{"formula": "Si(100)-(2×1), with one Cl on each dimer atom", "case": "recoil ejection of SiCl from the surface, kick 50° from the outward normal at a random open azimuth to the group SiCl as a whole, which has 3 Si-Si bonds to the surface and whose Si lies 1.94 Å below the highest atom, 1.18 nm² cell at 0 K", "xc": "r2SCAN molecular dynamics", "remark": "this method missed its lab check on differences between elements' cohesive energies; may be off, as the trajectory didn't conserve energy well; it passes close to another atom; the threshold for a recoil of one of its atoms alone could be quite different", "threshold recoil energy (at which the Si leaves as SiCl2) [eV]": 8.40}
{"formula": "HF-modified a-HfO₂ (0.8 HF per nm² added to the bare surface)", "case": "recoil ejection of HfF from the surface, kick along the outward normal to the group HfF as a whole, which has 5 Hf-O bonds to the surface and whose Hf lies 2.00 Å below the highest atom, 1.19 nm² cell at 0 K", "xc": "r2SCAN molecular dynamics", "remark": "not checked against measurements; may be off, as the trajectory didn't conserve energy well; a weaker kick sends it skimming sideways, and might free it in the end; a learned potential made the glass; the threshold for a recoil of one of its atoms alone could be quite different", "threshold recoil energy (at which the Hf leaves as HfFO2) [eV]": 25.9}
{"formula": "clean Al(111) surface after addition of 10.9 Cl/nm²", "case": "recoil ejection of AlCl from the surface, kick along the outward normal to the group fragment of 1 Al and 1 Cl as a whole with ligands that it shared with its neighbours, which has 7 Al-Al and 1 Cl-Al bonds to the surface and whose Al lies 5.66 Å below the highest atom, 0.83 nm² cell at 0 K", "xc": "r2SCAN molecular dynamics", "remark": "this method missed its lab check on differences between elements' cohesive energies; it passes close to another atom; the threshold for a recoil of one of its atoms alone could be quite different", "threshold recoil energy [eV]": 3.06, "ratio of the threshold recoil energy to the frozen-atom removal energy": 1.21}
{"formula": "clean IrO₂(110)", "case": "recoil ejection of O from the surface, kick along the outward normal to the O atom, which has 2 O-Ir bonds to the surface and is outermost, 1.20 nm² cell at 0 K", "xc": "r2SCAN molecular dynamics", "remark": "not checked against measurements; r2SCAN probably overstates the slab's magnetism", "threshold recoil energy [eV]": 5.76, "ratio of the threshold recoil energy to the frozen-atom removal energy": 1.03}